the gas-phase reaction AsMe3 + HF → AsMe2F + CH4 by transition-state theory on PBE0-D3(BJ) (remark: not checked against measurements; the barrier from the reactants' complex may be much higher) => log10 of the effective first-order rate constant in s⁻¹ for 100 Pa of coreactant at 200 °C -17.8, log10 of the effective first-order rate constant in s⁻¹ for 100 Pa of coreactant at 300 °C -14.1, log10 of the effective first-order rate constant in s⁻¹ for 100 Pa of coreactant at 400 °C -11.5
SnF4 (001), reaction Sn(hfac)2* + 2 F* → Sn vacancy + SnF2(hfac)2(g) at a top Sn atom (originally bonded to 6 F), 1.65 nm^2 surface supercell by ωB97M-V//r2SCAN+rVV10 (remark: not checked against measurements) => etch product desorption energy 3.22 eV
elementary step CH2CH(CH2)O* + * → CH2CHCH2* + O* on Ir(211) by r2SCAN+rVV10//rev-vdW-DF2 (remark: the same calculation in rev-vdW-DF2 missed its lab check) => transition-state energy relative to the adsorbed reactant 0.69 eV
Mg and V co-doped wurtzite AlN (33.3% and 16.7% of cation sites, respectively), unstressed, disorder represented by a single Al24Mg16V8N48 quasirandom cell by HSE06 (remark: the same calculation in r2SCAN+rVV10 missed its lab check; functionals disagree widely) => thickness coupling coefficient kt² 15.7 %
the gas-phase ion-pair formation e⁻ + PbI3 → PbI2⁺ (rearranged) + I⁻ + e⁻ by ωB97M-V//ωB97X-D3(BJ) (remark: not checked against measurements) => thermochemical reaction threshold ΔE(0 K) 6.20 eV
gas-phase reaction Ta(iBu)Cl4 → TaHCl4 + Me2C=CH2 by PBE0-D3(BJ) (remark: not checked against measurements) => ΔrH(298 K) 110.6 kJ mol⁻¹, ΔS_rxn at 298 K and 1 bar 170 J/(mol K)
near-interface Si dangling-bond defect (two Ge neighbors, one O neighbor) in HfO2/SiO2/strained Si0.75Ge0.25(001) (lattice-matched in plane to Si), 0.4 Å into the Si0.75Ge0.25 from interface 4, the lower (001) face of Si0.75Ge0.25 against SiO2, total charge 0, reaction: Si-F + H2O → Si-OH + HF by RPBE + transition-state theory with a kT/h prefactor (remark: one path at one site in one model; not checked against measurements) => log₁₀ of the forward reaction rate (s⁻¹) including zero-point energy at 125 °C -15.7, log₁₀ of the forward reaction rate (s⁻¹) including zero-point energy at 400 °C -3.8, zero-point-corrected log10 of the reverse reaction rate in s⁻¹ at 125 °C 8.6, zero-point-corrected log10 of the reverse reaction rate in s⁻¹ at 400 °C 10.6
crystalline InGaZnO4 (R3m) at a substitutional Si doping level of 1.4×10²¹/cm³ (In-site fraction 11.1%), ordered uncharged dopants in a crystal with separate gallium and zinc layers, r2SCAN-optimized lattice of the undoped material, spin-orbit effects ignored by r2SCAN (remark: the same calculation in HSE06 missed its lab check) => calculated host band gap change from the same number of free electrons alone (jellium countercharge, no dopant atoms) -0.002 eV, optical gap widening in a charged cell of the undoped host with as many extra electrons and a uniform positive background 1.355 eV, optical effective mass of the undoped host with the same number of electrons added in a jellium background 0.465 m0, unscreened ħω_p (undoped host, same electron count, jellium background) 2.01 eV
gaseous BeBr2⁺, doublet, cation of: beryllium dibromide by ωB97X-D3(BJ) => energy of zero-point vibrations 0.071 eV
vacant O site with 2 N occupying 2 adjacent O sites, near the amorphous Al2O3/amorphous InGaZnO4 interface, 1.5 Å deep in a-InGaZnO4, measured from interface 1 by TASK (remark: one site in one model; a metastable level in HSE06; the glass itself may hold the carrier; the same calculation in HSE06 missed its lab check) => +2/+1 trap level above the valence band edge of amorphous InGaZnO4 2.01 eV, +1/0 trap level above the valence band edge of amorphous InGaZnO4 0.81 eV
Cu2O(100) with a bridging OH density of 5.6 nm⁻², as a model of the native oxide on Cu, MoCl5 adsorbed on a full inhibitor layer of acetylacetone (enol) (bound by Hacac + OH* → C5H7O2* + H2O; 2.8 per nm²), less one molecule per cell,, 1.43 nm² periodic slab, gas held at 10 Pa by transition-state theory on r2SCAN+rVV10 (remark: not checked against measurements; with estimated vibrations) => lg θ_eq for molecular adsorption at 400 °C, with no reactions considered 0.0
P2O5-SiO2 glass with an atomic ratio Si:P of 8:1 (model composition Si32P4O74), one Ne atom, most favorable site in one cell, center to nearest glass atom 2.96 Å before insertion, shortest contact after insertion 2.96 Å for Ne–O, no thermal motion by r2SCAN+rVV10 (remark: the glass is a bond-switching model) => highest harmonic frequency from the guest-only partial Hessian 60 cm⁻¹, harmonic wavenumber ν̃ of the 2nd highest guest mode in a rigid glass matrix 50 cm⁻¹
a-InGaZnO (In:Ga:Zn = 1:1:2), Zn atom (bonded to 4 O; 3.93 Å from the defect) at an O vacancy (charge 0; the missing O was bonded to 2 In and 2 Zn; nearest metals Zn at 1.7 Å, In at 1.7 Å, In at 2.3 Å, Zn at 3.0 Å and Ga at 3.5 Å) by r2SCAN (remark: such values missed their lab check; a learned potential made the glass; the structure isn't a minimum in HSE06) => QCC C_Q for Zn-67 -5.4 MHz, EFG asymmetry parameter η 0.89
gas-phase reaction Ru(allyl)2(cod) → Ru(allyl)(cod) + allyl, cod: 1,5-cyclooctadiene by PBE0-D3(BJ) => minimum Ru-C distance to the leaving ligand in the reactant 2.168 Å, upper end of the range of Ru–C distances to the leaving ligand in the optimized reactant structure 2.249 Å, Wiberg-Mayer bond order to the leaving group (total) 1.20, QTAIM charge of the leaving ligand in the reactant -0.24 e, electronic dissociation energy with fragments kept at their geometries in the reactant 350 kJ mol⁻¹
amorphous Ta2O5 with 4.7 OH per 100 Å² of surface, reaction O-H* + Ru(acac)2(CO)2 → O-Ru(acac)(CO)2* + Hacac (Ru(acac)2(CO)2 = bis(acetylacetonato)dicarbonylruthenium), 1.27 nm² periodic slab, gas held at 10 Pa by transition-state theory on r2SCAN+rVV10 (remark: this method missed its lab check on sticking probabilities; crowded by its periodic images; one patch of a glass that a learned potential made; the saddle may be that of another motion; the slab has a lower form) => log10 of net reaction events per site per second at 150 °C, disregarding competing reactions -3.2, log10 of net reaction events per site per second at 250 °C, disregarding competing reactions -1.5, log10 of net reaction events per site per second at 350 °C, disregarding competing reactions -1.9, log10 of net reaction events per site per second at 450 °C, disregarding competing reactions -2.1
Si segregated at the Σ3 (111)[1-10] symmetric tilt grain boundary in fcc Al, solute concentration at the boundary of 1 atom/0.83 nm² by RPBE (remark: the same calculation in r2SCAN missed its lab check) => energy change on moving the solute from a substitutional site in bulk Al to the most stable segregation site -0.02 eV
clean Cu(110), etch step HF(g) → F (on 2 Cu) + H (on 3 Cu) (HF breaking its H-F bond), 1.08 nm^2 surface supercell by r2SCAN+rVV10 => ZPE correction to the activation energy from the adsorbed state -0.16 eV, ΔZPE‡ (separated reactants → TS) -0.14 eV, zero-point correction to the adsorption energy before reaction 0.02 eV, zero-point contribution to the reaction energy, referenced to the separated reactants and taken to the product -0.04 eV
cyclo[C(CHCH)CHCHCHCHCH]_ads → cyclo[C(CHCH)CCHCHCHCH]_ads + H_ads at the ruthenium (10-15) surface by r2SCAN+rVV10//rev-vdW-DF2 (remark: not checked against measurements) => reaction energy relative to isolated adsorbed species, without coadsorbate interactions -0.23 eV
a-SiCN:H (21 at.% H, Si46N32C26H28), one NH3 molecule, at the bottleneck of one cell, ring of 9 Si, 3 C and 6 N atoms, centered 1.9 Å from the nearest atom of the unperturbed glass, shortest contact H–H 1.66 Å by rev-vdW-DF2 on r2SCAN+rVV10 geometries (remark: not checked against measurements; the glass is a bond-switching model; for the intact gas, which may also react with the glass) => permeation barrier (highest point on the lowest-barrier path through the glass, relative to the free gas) 1.39 eV, migration barrier from the lowest-energy site to the highest saddle point on the most favorable path through the glass 2.09 eV
gas-phase reaction Mo(MeCp)(CO)2(NO) + Si(OH)(NH2)3 → Mo(OSi(NH2)3)(CO)2(NO) + MeCpH, second reactant: a molecular model of a silanol on nitride; surface modeled: silicon nitride; MeCpH: 1-methylcyclopentadiene by PBE0-D3(BJ)//ωB97X-D3(BJ) (remark: not checked against measurements; the new group bends back onto the metal, which a surface may not allow) => reaction enthalpy ΔH_r (298 K) 78.2 kJ mol⁻¹
HfZrO4 in Cmmm, No. 65, chromium interstitial by r2SCAN with HSE06 band edges (remark: a lower state may be missing; less sure for a partly filled d or f shell; an unsure finite-size correction; the carriers may be the host's own; a charge may not be stable; the host's gap may be too narrow) => trap level E_t − E_v (+5/+4) 0.35 eV, trap depth E_c − E_t (+5/+4) 4.94 eV
the gas-phase abstraction Ru(cymene)(tmm) + H → Ru(cyclo[C(CH(CH3)2)CHCHC(CH2)CHCH])(tmm) + H2, cymene: p-cymene, tmm: trimethylenemethane by ωB97X-D3(BJ) => Hirshfeld partial charge on the Ru atom of the first product 0.35 e, length of the hydrogen–hydrogen bond formed in the second reaction product 0.76 Å, Mayer bond order between the two newly bonded H atoms of the second product 1.00
polar Pca2₁ ZrO2 containing Ca on 3.12% of cation sites together with compensating O-site vacancies on 1.56% of O sites, (111) film, -1% epitaxial strain, one Zr31CaO63 SQS supercell by HSE06 on r2SCAN+rVV10 geometries (remark: not checked against measurements) => calculated bandgap energy (counting any defect levels) 5.04 eV
hydroxylated β-Ga2O3(010) surface (5.8 terminal OH nm⁻², 5.8 bridging OH nm⁻²) after substitution of Cl for 11.6 OH nm⁻², reaction OH(surface) + 1/2 Cl2(g) → Cl(surface) + 1/2 O2(g) + 1/2 H2(g), 1.37 nm^2 surface supercell by RPBE//r2SCAN+rVV10 (remark: not checked against measurements; a rebuilt layer, which a real surface needn't reach) => average ΔE of reaction over the coverage range from zero to the present coverage 1.40 eV
amorphous ternary oxide containing indium and zinc in a mole ratio of 1 to 1, O atom (bonded to 3 In and 1 Zn; 3.17 Å from the defect) at interstitial H (charge +1; as a hydroxyl; nearest metals Zn at 2.4 Å, In at 2.5 Å, Zn at 2.6 Å, In at 2.6 Å and In at 2.7 Å) by r2SCAN (remark: not checked against measurements; a learned potential made the glass; without the cell's charged background, about 0.2 eV higher per unit of positive charge; with the core hole its sign may differ) => initial-state contribution to the O 1s binding energy shift from the average over O atoms in the defect-free film -0.12 eV, initial-state contribution to the O 1s binding energy shift, referenced to the same atom with no defect present -0.05 eV
a-Si3N4 surface bearing 4.3 NH2 groups and 4.3 NH groups per nm², reaction N-H* + HfI4 → N-HfI3* + HI at a full inhibitor layer of acetic acid (bound by AcOH + NH2* → C2H3O2* + NH3; 4.3 per nm²), 1.16 nm² periodic slab, gas held at 10 Pa by transition-state theory on r2SCAN+rVV10 (remark: not checked against measurements; its edge-sharing tetrahedra may be unusually reactive; one patch of a glass that a learned potential made; the slab has a lower form; with estimated vibrations) => Arrhenius activation energy of the reaction from the adsorbed state at 250 °C 1.76 eV, log10 of the prefactor of the reaction from the adsorbed state in s⁻¹ at 250 °C 13.1, log10 of the rate constant from the adsorbed state in s⁻¹ at 250 °C -3.8, log10 of the rate constant of the reverse reaction in s⁻¹ at 250 °C 9.2, log10 γ (γ = reaction probability per collision) at 250 °C -9.2
La3In4Ge in I4/mcm, r2SCAN structure by HSE06 => average Fermi velocity 3.68 ×10⁵ m/s
gas-phase reaction NbF4 → NbF3 + F by a collision-limit estimate on ωB97M-V//PBE0-D3(BJ) with Lindemann falloff (remark: not checked against measurements; a ground state's spin is unsure) => log10 of the upper-bound rate coefficient in s⁻¹ (300 °C, 100 Pa N2 buffer gas) -33.2
gaseous AsEt, name: ethylarsenic by CCSD(T)//ωB97X-D3(BJ) => IE_ad 8.49 eV
orthorhombic (Pca2_1) Hf0.5Zr0.5O2(001) ferroelectric capacitor with Al(110) electrodes at zero bias, film thickness 8 cation planes, chemically ordered alloy, face-centered cubic aluminum strained in-plane to match the film, atomically sharp interfaces, single-domain state, P measured from cubic fluorite by PBEsol on r2SCAN+rVV10 geometries (remark: not checked against measurements; the electrode is strained by up to 6.9%; an electrode reconstructed) => out-of-plane E-field in the film (negative if depolarizing) 1.6 MV/cm
interstitial hydrogen near the interface between amorphous HfO2 and the underlying amorphous InGa3Zn2O8, 3.3 Å from interface 2 in a-InGa3Zn2O8, bonded to 1 O for q = +1 and to 1 O for q = -1 by HSE06 (remark: one site in one model; one charge is only metastable; the glass itself may hold the carrier; includes a wider rearrangement of the stack; the H stays a proton, with its electrons on the stack's own atoms; not converged with the cell's size; a charge may be bound only by the small cell; this method missed its lab check) => 0/-1 trap level above the valence band edge of amorphous InGa3Zn2O8 3.05 eV, trap depth below the conduction band of amorphous InGa3Zn2O8, 0/-1 transition -0.19 eV, 0/-1 trap level above the valence band edge of amorphous HfO2 2.89 eV, trap depth below the conduction band of amorphous HfO2, 0/-1 transition 2.67 eV
a-InGaZnO (In:Ga:Zn = 1:2:1), Zn atom (bonded to 4 O at 1.90 to 2.00 Å), defect-free, melt-quenched sample 2 by r2SCAN with semicore states (remark: such values missed their lab check; a learned potential made the glass) => QCC C_Q for Zn-67 -20.0 MHz